Simulation summary

[SCAN] SnO2, thin (001)-oriented layer, thickness: approx. 8 Å: electron affinity = 6.54 eV